DFT results

Calculations on a neutral Pt vacancy defect (next to 4 S and 2 Se) in Pt2S2SeTe (space group P2/m, #10) (periodic cell with 24 atoms) with r2SCAN+rVV10 yield a mean radial shift ⟨Δr⟩ of the defect's first neighbours (negative if inward) of 0.154 Å and a largest host-atom relaxation distance of 0.266 Å.